compound	system	method	remark	result
amorphous gallium-zinc oxide (1:2 Ga:Zn)	Zn atom (bonded to 4 O; 3.27 Å from the defect) at an O vacancy holding two H (charge 0; as two H on metals; the missing O was bonded to 1 Ga and 3 Zn; nearest metals Ga at 1.8 Å, Zn at 2.1 Å, Zn at 2.2 Å, Zn at 3.1 Å and Zn at 3.2 Å)	LAK on r2SCAN geometries	such values missed their lab check; a learned potential made the glass; includes a lasting rearrangement of the glass	⁶⁷Zn quadrupole coupling constant (C_Q) -19.1 MHz
amorphous Ga-Zn oxide (Ga:Zn = 1:5)	Zn atom (bonded to 4 O at 1.89 to 2.08 Å), defect-free, quenched sample 6	DFT (r2SCAN)	such values missed their lab check; a learned potential made the glass	⁶⁷Zn quadrupole coupling constant (C_Q) -26.5 MHz; asymmetry parameter of the nuclear quadrupole interaction 0.40
amorphous indium-zinc oxide (1:2 In:Zn)	Zn atom (bonded to 4 O; 3.84 Å from the defect) at an O vacancy holding one H (charge +1; as H on metal; the missing O was bonded to 2 In and 1 Zn; nearest metals Zn at 1.8 Å, In at 2.0 Å, In at 2.3 Å, In at 3.2 Å and Zn at 3.5 Å)	DFT (r2SCAN)	such values missed their lab check; a learned potential made the glass	⁶⁷Zn quadrupole coupling constant (C_Q) 19.1 MHz; asymmetry parameter of the nuclear quadrupole interaction 0.71
amorphous indium-zinc oxide (1:5 In:Zn)	Zn atom (bonded to 4 O at 1.99 to 2.11 Å), pristine structure from quench run 5	HSE06 on r2SCAN geometries	such values missed their lab check; a learned potential made the glass	⁶⁷Zn quadrupole coupling constant (C_Q) 34.2 MHz